DFT results

BaGa2P2O7 (R32) (on the lattice of BaGa2B2O7) was studied in HSE06 (remark: doubtful: a control may not isolate what it is meant to, or may not be quite as described), where its electron band mass equals 2.07 m₀.
Within GAM, In2Ga3P4Sb (Cm) (+2.4% uniaxial strain along [010]) is found to have an electron band mass of 0.09 m₀.
Within PBEsol, Al4P3Sb (P-4m2, tetragonal) is found to have an electron band mass of 0.29 m₀.
Within MS0, C6H4Br2O2Te (Pc, monoclinic) (remark: doubtful) is found to have an electron band mass of 2.20 m₀.
yttrium chloride (YCl3) (Pmmn, orthorhombic) was studied in HSE06, where its electron band mass equals 1.05 m₀.
Within r2SCAN, Ca2NbN3 (C2/c, monoclinic) (biaxial ε∥ = -1%, (010) plane) is found to have an electron band mass of 1.00 m₀.
AlHf2NbO8 (I-4m2, tetragonal) was studied in LMBJ, where its electron band mass equals 1.54 m₀.
Within r2SCAN, Rb2GeClBr5 (I4mm, tetragonal) ((001)-plane biaxial strain: +2.4%, cell clamped out of plane) is found to have an electron band mass of 0.44 m₀.
Zn2CdSnO4 (Imm2) was studied in LMBJ, where its electron band mass equals 0.70 m₀.
CaTiIrGa (F-43m, cubic) was studied in HSE06, where its electron band mass equals 0.92 m₀.
Within SCAN+rVV10, Sc2S2Se (Immm, orthorhombic) ([001], [100] shear strain component = +4.5%) (remark: doubtful) is found to have an electron band mass of 0.47 m₀.
Measurements on unstrained ZnTe (cubic (Td), F-43m) find an electron mass of 0.12 m_e (single crystal). wurtzite zinc telluride (biaxial ε∥ = -2.4%, (10-10) plane) was studied in HSE06, where its electron band mass equals 0.20 m₀.
Within HSE06, Ba2Ca2Sb2Se (I4/mmm) is found to have an electron band mass of 0.26 m₀.
Au2WS4 (I-42m, tetragonal) was studied in rev-vdW-DF2, where its electron band mass equals 0.46 m₀.
Within HSE06, SrCaIn2Al2Te8 (P422) is found to have an electron band mass of 0.23 m₀.
Within PBEsol, LiCrSe2 (R-3m, rhombohedral) is found to have an electron band mass of 0.80 m₀.
Sn3P4 (P-43m) was studied in PBEsol, where its electron band mass equals 0.28 m₀.
Within r²SCAN+D3(BJ), stibnite Sb2S3 (Pnma) (+1.5% uniaxial strain along [001]) is found to have an electron band mass of 0.43 m₀.
Cd3GeS3Te (Amm2, orthorhombic) was studied in GLLB-SC, where its electron band mass equals 0.40 m₀.
Within r2SCAN, KInF3 (R-3, rhombohedral) is found to have an electron band mass of 0.92 m₀.
In the lab, SiO2 (amorphous) shows an electron mass of 0.5 m_e (film, tunnelling effective mass, thermally grown thin oxide, Fowler-Nordheim tunnelling). Within TASK, SiO2 (P21/c) (-2.25% biaxial strain in the (100) plane, other dimensions held) is found to have an electron band mass of 0.58 m₀.
Within r²SCAN+rVV10, Ge2Sn3ZnO6 (P4mm, tetragonal) is found to have an electron band mass of 0.39 m₀.
Zr3Si2GeN8 (Cm, monoclinic) (P = 10 GPa) was studied in SCAN+rVV10, where its electron band mass equals 0.29 m₀.
Within r²SCAN+D3(BJ), C6H6N2O2Te (P-1, triclinic) (P = 0.5 GPa) is found to have an electron band mass of 2.02 m₀.